DFT results

- 4H-SiC in P6₃mc, Si-site Hf, 4H polytype, quasi-cubic (k) Si site, neutral, 1e20 defects/cm³: PBEsol (partly with r2SCAN force constants) + T-matrix and Boltzmann transport (remark: the same calculation in r2SCAN missed its lab check; from a small supercell, whose images affect the defect strongly) phonon thermal conductivity normal to the c-axis at room temperature 133 W/(m·K), lattice thermal conductivity along the c axis at room temperature 116 W/(m·K)